DFT results

Formula, Symmetry, Case, Theory, Remark, Result
zinc-blende InP, -, In-site Sn paired with P-site N, HSE06, -, "binding energy (p-type limit, EF = Ev, positive if bound) -0.13 eV; binding energy (EF = Ev + Eg/2, positive if bound) -0.13 eV; binding energy (n-type limit, EF = Ec, positive if bound) -0.07 eV; binding energy (neutral defects, positive if bound) -0.07 eV"
2H-WSe2, P63/mmc, vacancy of Se next to a vacancy of Se, HSE06, -, "binding energy (V_Se[0] + V_Se[0] → (V_Se–V_Se)[0], positive if bound) 0.52 eV; binding energy (V_Se[-] + V_Se[0] → (V_Se–V_Se)[-], positive if bound) 0.60 eV"
alpha-GaN, -, Ga vacancy paired with Ga-site B, HSE06, B_Ga–v_Ga can rearrange into a lower defect, "binding energy (B_Ga[0] + V_Ga[+] → (B_Ga–V_Ga)[+], positive if bound) 0.49 eV; binding energy (B_Ga[0] + V_Ga[0] → (B_Ga–V_Ga)[0], positive if bound) 0.46 eV; binding energy (B_Ga[0] + V_Ga[-] → (B_Ga–V_Ga)[-], positive if bound) 0.49 eV; binding energy (B_Ga[0] + V_Ga[2-] → (B_Ga–V_Ga)[2-], positive if bound) 0.48 eV; binding energy (B_Ga[0] + V_Ga[3-] → (B_Ga–V_Ga)[3-], positive if bound) 0.40 eV"
β-Ga₂O₃, -, Li interstitial paired with Ga-site In, HSE06, -, "binding energy (Fermi level at the host's own trapped hole's level, positive if bound) 0.10 eV; binding energy (EF = Ev + Eg/2, positive if bound) 0.10 eV; binding energy (n-type limit, EF = Ec, positive if bound) 0.10 eV; binding energy (neutral defects, positive if bound) 0.10 eV"
m-HfO₂, -, Hf-site Ta paired with Hf-site Sn, HSE06, some electrons of Sn_Hf–Ta_Hf(-3) may be the host's own, "binding energy (Sn_Hf[2-] + Ta_Hf[-] → (Sn_Hf–Ta_Hf)[3-], positive if bound) -0.21 eV"
rhombohedral LaAlO₃, "R-3c, no. 167", La vacancy paired with Al-site Mg, HSE06, -, "binding energy (Mg_Al[-] + V_La[2-] → (Mg_Al–V_La)[3-], positive if bound) -0.05 eV; binding energy (Mg_Al[-] + V_La[3-] → (Mg_Al–V_La)[4-], positive if bound) -0.36 eV"
CuAu-type In₀.₅Ga₀.₅As, -, "As-site C paired with Ga-site Be, alloy with ordered site occupancy", HSE06, -, "binding energy (p-type limit, EF = Ev, positive if bound) -0.49 eV; binding energy (EF = Ev + Eg/2, positive if bound) -0.49 eV; binding energy (n-type limit, EF = Ec, positive if bound) -0.49 eV; binding energy (neutral defects, positive if bound) -0.49 eV"
monoclinic ZrO₂, -, Zr-site Mg paired with Zr-site Mg, PBE0, the host may rearrange around Mg_Zr–Mg_Zr(0), "binding energy (Mg_Zr[0] + Mg_Zr[0] → (Mg_Zr–Mg_Zr)[0], positive if bound) 1.15 eV"